CaMgSi₂O₆ (amorphous), reaction Ca-O + H2 → Ca-H + H-O of one molecule with one Ca-O bond, at one 2.45 Å bond picked for a low product, with the attacked Ca bonded to 5 O, and the leaving O to 1 Si, 1 Mg and 1 Ca at angles of 98° and 137° to the bond; PBE0-D3(BJ) on r2SCAN+rVV10 geometries (remark: a learned potential made the glass); calculated band gap at Γ of the host cell before the molecule is added 6.69 eV; calculated band gap E_g of the simulation cell (Γ point, pre-reactive complex) 6.60 eV; calculated transition-state band gap at Γ 6.12 eV; calculated zone-center band gap of the reacted supercell 5.73 eV